Computed values

Task: estimate the rev-vdW-DF2//r2SCAN+rVV10 result for the reaction [C2H2N3]* + Ru(tmm)(CO)3 → [C2H2N3]Ru(tmm)(CO)2* + CO (Ru(tmm)(CO)3 = tricarbonyl(trimethylenemethane)ruthenium) at a full inhibitor layer of 1,2,4-triazole (bound by triazole → C2H2N3* + ½ H2; 5.4 per nm²) on bare Cu(111) (1.48 nm² cell) (remark: not checked against measurements).
Answer: adsorbed-product state energy with respect to the isolated reactants 0.25 eV and overall energy change of reaction from isolated reactants to isolated products 0.49 eV

Task: estimate the transition-state theory on r2SCAN+rVV10 result for tricarbonyl(trimethylenemethane)ruthenium adsorbed on a full inhibitor layer of (tert-butyl)(dimethylamino)dimethylsilane (bound by SiMe2(tBu)(NMe2) → SiC8H20N* + ½ H2; 1.9 per nm²) on bare Ru(0001) (1.57 nm² cell) (remark: not checked against measurements; it binds more strongly between the inhibitors; with estimated vibrations).
Answer: Arrhenius activation energy of molecular desorption at 250 °C 0.51 eV, log10(A_des / s⁻¹) for molecular desorption at 250 °C 17.6, log10 of the rate coefficient for molecular desorption in s⁻¹ at 150 °C 11.4 and log10 of the rate coefficient for molecular desorption in s⁻¹ at 250 °C 12.6